Calculated properties

| Formula | Symmetry | Theory | Remark | Alloy formation enthalpy from the Pmn21 parent compounds Li3PSe4 and Li3PTe4 [meV atom⁻¹] |
|---|---|---|---|---|
| monoclinic Li3PTe2Se2 | Pc | LDA | doubtful: it includes the strain energy of another functional's geometry | 5.779 |